First-principles data

[r²SCAN] tetragonal MgF2, Ru interstitial defect (Ru_i): net atomic charge of Ru from Bader analysis, defect charge state +4 = 2.23 e, net atomic charge of Ru from Bader analysis, defect charge state +3 = 1.81 e, net atomic charge of Ru from Bader analysis, defect charge state +2 = 1.19 e, net atomic charge of Ru from Bader analysis, defect charge state +1 = 0.61 e, net atomic charge of Ru from Bader analysis, defect charge state 0 = -0.02 e, net atomic charge of Ru from Bader analysis, defect charge state -1 = -0.68 e